Calculated properties

* SiBiSe3 (P-31m): rVV10 average volume per atom 28 Å³ per atom